First-principles data

crystal	symmetry	functional	remark	energy of mixing from Ni5PbAs and Ni5SiAs in the P4/mmm structure [meV/atom]
Ni10PbSiAs2	I4/mmm	r²SCAN	doubtful: the cell and its end members may not have kept one structure	22.58